| formula | space group | case | theory | remark | result |
|---|---|---|---|---|---|
| kotulskite (PdTe) | P63/mmc | - | r²SCAN | - | density of states within about 0.2 eV of the Fermi energy 0.503 states/eV per atom; mean carrier speed at the Fermi energy 5.909 10⁵ m/s |
| SrLa2SnO6 | R3 | - | r²SCAN | - | E_form -3.06 eV per atom |
| Al2GeSe | I-42d | under biaxial strain of -0.8% in the (001) plane | r²SCAN | - | conduction-band effective mass 0.33 m₀ |
| Ti4FeNi3 | P4/mmm | - | TM | doubtful: it includes the strain energy of another functional's geometry | E_form -0.34 eV per atom |